According to DFT-PBE, a sheet of GaSe (on the lattice of GaTe) has a mh* (harmonic average over directions) of 1.055 m0.